Simulation summary

An O atom (bonded to 1 Ga and 3 Zn; 3.18 Å from the defect) at an O vacancy holding one H (charge -1; as H on metal; the missing O was bonded to 2 Ga and 2 Zn; nearest metals Ga at 1.1 Å, Ga at 1.7 Å, Zn at 2.3 Å, Zn at 2.4 Å and Zn at 3.5 Å) in amorphous Ga-Zn-O with Ga:Zn = 1:1 was studied in r2SCAN (remark: not checked against measurements; a learned potential made the glass; metals trap two of the electrons; without the cell's charged background, about 0.2 eV higher per unit of positive charge; with the core hole its sign may differ), where its initial-state O 1s binding-energy shift (relative to its element's mean in the defect-free film) equals 0.17 eV and its initial-state O 1s binding-energy shift (relative to the same atom without the defect) equals -0.21 eV.

Within r2SCAN, an O atom (bonded to 2 In and 2 Zn; 3.01 Å from the defect) at an O vacancy (charge 0; the missing O was bonded to 1 In and 3 Zn; nearest metals Zn at 1.6 Å, Zn at 1.8 Å, Zn at 1.8 Å, In at 2.6 Å and Zn at 3.1 Å) in amorphous In-Zn-O with In:Zn = 1:3 (remark: not checked against measurements; a learned potential made the glass; with the core hole its sign may differ) is found to have an initial-state O 1s binding-energy shift (relative to its element's mean in the defect-free film) of 0.22 eV and an initial-state O 1s binding-energy shift (relative to the same atom without the defect) of -0.09 eV.

Within r2SCAN, an O atom (bonded to 1 Ga and 2 Zn; 2.75 Å from the defect) at an O vacancy with one H 2.5 Å away (charge -1; as H on metal; the missing O was bonded to 1 Ga and 2 Zn; the metals nearest to the vacant site are Zn at 1.3 Å, Ga at 1.7 Å, Ga at 2.8 Å, Zn at 2.9 Å and Zn at 3.4 Å) in amorphous In-Ga-Zn oxide (In:Ga:Zn = 1:3:6) (remark: not checked against measurements; a learned potential made the glass; metals trap two of the electrons, and in HSE06 such forms are almost never as stable as charge +1; without the cell's charged background, about 0.2 eV higher per unit of positive charge; with the core hole its sign may differ) is found to have an initial-state O 1s binding-energy shift (relative to its element's mean in the defect-free film) of -0.52 eV and an initial-state O 1s binding-energy shift (relative to the same atom without the defect) of -0.36 eV.

Within r2SCAN, an O atom (bonded to 1 In and 4 Zn; to 4 Zn without the defect; 3.46 Å from the defect) at interstitial H (charge +1; as a hydroxyl; nearest metals Zn at 2.3 Å, Zn at 2.3 Å, Zn at 2.6 Å, Zn at 2.6 Å and Zn at 2.7 Å) in amorphous In-Zn-O with In:Zn = 1:5 (remark: not checked against measurements; a learned potential made the glass; without the cell's charged background, about 0.2 eV higher per unit of positive charge; with the core hole its sign may differ) is found to have an initial-state O 1s binding-energy shift (relative to its element's mean in the defect-free film) of 0.32 eV and an initial-state O 1s binding-energy shift (relative to the same atom without the defect) of -0.02 eV.

An O atom (bonded to 2 Ga and 1 Zn; 3.06 Å from the defect) at interstitial H (charge -1; as a hydroxyl; nearest metals Ga at 2.5 Å, Zn at 2.6 Å, Ga at 2.7 Å, Zn at 2.7 Å and Zn at 2.9 Å) in amorphous Ga-Zn-O with Ga:Zn = 2:1 was studied in r2SCAN (remark: not checked against measurements; a learned potential made the glass; metals trap two of the electrons; includes a lasting rearrangement of the glass; without the cell's charged background, about 0.2 eV higher per unit of positive charge; with the core hole its sign may differ), where its initial-state O 1s binding-energy shift (relative to its element's mean in the defect-free film) equals -0.73 eV and its initial-state O 1s binding-energy shift (relative to the same atom without the defect) equals -0.24 eV.

Within r2SCAN, an O atom (bonded to 1 In, 1 Ga and 1 Zn; 2.85 Å from the defect) at an O vacancy (charge 0; the missing O was bonded to 1 In and 2 Ga; nearest metals Ga at 1.5 Å, Ga at 1.6 Å, In at 2.3 Å, Zn at 2.9 Å and Zn at 2.9 Å) in amorphous In-Ga-Zn oxide (In:Ga:Zn = 1:2:1) (remark: not checked against measurements; a learned potential made the glass; with the core hole its sign may differ) is found to have an initial-state O 1s binding-energy shift (relative to its element's mean in the defect-free film) of -0.39 eV and an initial-state O 1s binding-energy shift (relative to the same atom without the defect) of -0.08 eV.

An O atom (bonded to 1 Ga and 2 Zn; 2.95 Å from the defect) at interstitial H (charge -1; as a hydroxyl; nearest metals Zn at 2.5 Å, Ga at 2.5 Å, Zn at 2.6 Å, Ga at 2.7 Å and Zn at 2.8 Å) in amorphous Ga-Zn-O with Ga:Zn = 1:2 was studied in r2SCAN (remark: not checked against measurements; a learned potential made the glass; it may ionize in a larger cell; metals trap two of the electrons, and in HSE06 such forms are almost never as stable as charge +1; without the cell's charged background, about 0.2 eV higher per unit of positive charge; with the core hole its sign may differ), where its initial-state O 1s binding-energy shift (relative to its element's mean in the defect-free film) equals -0.01 eV and its initial-state O 1s binding-energy shift (relative to the same atom without the defect) equals -0.03 eV.

Within r2SCAN, an O atom (bonded to 2 In and 1 Zn; 3.80 Å from the defect) at an O vacancy holding two H (charge +2; as one H on metal and a hydroxyl; the missing O was bonded to 4 In; nearest metals In at 2.1 Å, In at 2.3 Å, In at 2.5 Å, In at 2.6 Å and Ga at 3.3 Å) in In-Ga-Zn oxide (amorphous, 4:1:1 metal atomic ratio) (remark: not checked against measurements; a learned potential made the glass; without the cell's charged background, about 0.2 eV higher per unit of positive charge; with the core hole its sign may differ) is found to have an initial-state O 1s binding-energy shift (relative to its element's mean in the defect-free film) of 0.01 eV and an initial-state O 1s binding-energy shift (relative to the same atom without the defect) of 0.34 eV.

An O atom (bonded to 4 Ga; 3.45 Å from the defect) at interstitial H (charge -1; as a hydroxyl; nearest metals Ga at 2.4 Å, Ga at 2.6 Å, Zn at 2.7 Å, Ga at 2.8 Å and In at 3.0 Å) in In-Ga-Zn oxide (amorphous, 1:4:1 metal atomic ratio) was studied in r2SCAN (remark: not checked against measurements; a learned potential made the glass; it may ionize in a larger cell; metals trap two of the electrons, and in HSE06 such forms are almost never as stable as charge +1; without the cell's charged background, about 0.2 eV higher per unit of positive charge; with the core hole its sign may differ), where its initial-state O 1s binding-energy shift (relative to its element's mean in the defect-free film) equals -0.07 eV and its initial-state O 1s binding-energy shift (relative to the same atom without the defect) equals 0.13 eV.

An O atom (bonded to 3 Ga; 3.12 Å from the defect) at interstitial H (charge +1; as a hydroxyl; nearest metals Ga at 2.3 Å, Ga at 2.3 Å, Ga at 2.5 Å, Ga at 2.5 Å and Ga at 3.1 Å) in amorphous Ga2O3 was studied in r2SCAN (remark: not checked against measurements; a learned potential made the glass; without the cell's charged background, about 0.2 eV higher per unit of positive charge; with the core hole its sign may differ), where its initial-state O 1s binding-energy shift (relative to its element's mean in the defect-free film) equals -0.47 eV and its initial-state O 1s binding-energy shift (relative to the same atom without the defect) equals 0.13 eV.

Within r2SCAN, an O atom (bonded to 2 In, 1 Ga and 1 Zn; to 3 In and 1 Zn without the defect; 2.38 Å from the defect) at an O vacancy holding two H (charge +2; as one H on metal and a hydroxyl; the missing O was bonded to 2 In and 1 Ga; nearest metals Ga at 1.8 Å, In at 2.3 Å, In at 2.4 Å, Zn at 3.4 Å and Zn at 3.7 Å) in amorphous In-Ga-Zn oxide (In:Ga:Zn = 5:1:6) (remark: not checked against measurements; a learned potential made the glass; without the cell's charged background, about 0.2 eV higher per unit of positive charge; with the core hole its sign may differ) is found to have an initial-state O 1s binding-energy shift (relative to its element's mean in the defect-free film) of 0.46 eV and an initial-state O 1s binding-energy shift (relative to the same atom without the defect) of 0.43 eV.

Within r2SCAN, an O atom (bonded to 2 In and 2 Zn; 2.91 Å from the defect) at an O vacancy (charge +2; the missing O was bonded to 1 In and 2 Zn; nearest metals Zn at 2.1 Å, Zn at 2.1 Å, In at 2.5 Å, In at 3.4 Å and Zn at 3.5 Å) in amorphous In-Zn oxide (In:Zn = 1:1) (remark: not checked against measurements; a learned potential made the glass; without the cell's charged background, about 0.2 eV higher per unit of positive charge; with the core hole its sign may differ) is found to have an initial-state O 1s binding-energy shift (relative to its element's mean in the defect-free film) of 0.27 eV and an initial-state O 1s binding-energy shift (relative to the same atom without the defect) of 0.20 eV.